DFT results

At the r2SCAN+rVV10 level, the band of the Si-H stretch of SiH bonded to three Si (4 modes per cell) beside the reacting site before the step SnCl4(g) → SnCl3* + Cl* (at two bonded surface atoms (bare Si and bare Si)) on otherwise hydrogen-terminated Si(110) surface (1.3 nm² per periodic cell) (remark: not checked against measurements) shows an IIR per cell (E ⊥ surface) of 39 km/mol.

According to HSE06, a defect pair of a Hf dopant on a Si site and a F dopant on an O site (Hf_Si–F_O) in alpha-quartz SiO2 [P3221, #154] (charge 0, spin 1/2, about C1 symmetry, nucleus: O with 2 Si at 1.62 Å, 1.62 Å from the atom with the most spin, the lower in isotropic coupling's size of 2 such) (remark: this charge is never the stable one) has a site-projected net spin of p character (PAW sphere) of 0.017 electrons.